First-principles data

1. H-covered Si0.5Ge0.5(100) surface (2×1, 1 H on each dimer atom), etch step (*Ge)2(*SiH)Ge• + HCl(g) → (*Ge)2(*SiH)GeCl + H(g) (the dangling bond taking Cl from HCl), in-plane cell area of 1.22 nm²: r²SCAN+rVV10 (remark: one random arrangement of the alloy) change in the slab's outward dipole per simulation cell on going from the unreacted surface to the saddle point -0.25 e Å, Hirshfeld partial charge on the reacting germanium in the transition state 0.09 e, Hirshfeld partial charge on the reacting chlorine in the transition state -0.14 e, Hirshfeld partial charge on the reacting hydrogen in the transition state -0.02 e, dipole moment change Δμ_z per cell (z pointing out of the surface, after minus before the step, any volatile product removed) -0.21 e Å
2. α-quartz SiO2(0001) with 9.7 F per nm², etch step (*O)2SiF2 + H(g) → (*O)SiHF2 + *O• (H• breaking the Si-O back bond, from the Si side), 1.44 nm² cell: r²SCAN+rVV10 change in the slab's outward dipole per simulation cell on going from the unreacted surface to the saddle point -0.06 e Å, Δμ_z per cell (surface with adsorbed products − initial surface, z pointing out of the surface) 0.17 e Å
3. Si(100)-(2×1), with one H on each dimer atom, etch step (*Si)2(*SiH)SiH + H(g) → (*Si)(*SiH)SiH2 + *Si• (H• breaking the Si-Si back bond; biaxially strained by +2%), 1.23 nm² cell: r²SCAN+rVV10 Δμ_z per cell (surface with adsorbed products − initial surface, z pointing out of the surface) -0.02 e Å
4. germanium (100) surface in the 2×1 reconstruction with one fluorine atom at each end of every dimer, etch step (*Ge)2(*GeF)GeF + Br2(g) → (*Ge)2GeBrF + *GeBrF (Br2 breaking the Ge-Ge dimer bond), in-plane cell area of 1.28 nm²: r²SCAN+rVV10 Δμ_z per cell (surface with adsorbed products − initial surface, z pointing out of the surface) 0.35 e Å
5. hydroxylated monoclinic-phase HfO2(-111) at 2.3 terminal plus 2.3 bridging OH per nm², reaction O-H* + TaF5 → O-TaF4* + HF (first ligand exchange), simulation cell of area 1.31 nm²: r²SCAN+rVV10 change in slab dipole per cell along the outward normal from before to after the step, once any volatile product has left -0.43 e Å